Computed values

Calculations on the C_{O}–Sc_{Hf} pair in orthorhombic HfO2 (space group No. 29) (C1-symmetric defect at the 3-fold O site, q = +3) with PBEsol at r2SCAN's lattice yield an interatomic distance d_C–O from the defect C, averaged over 2 adjacent O atoms of 1.321 angstrom.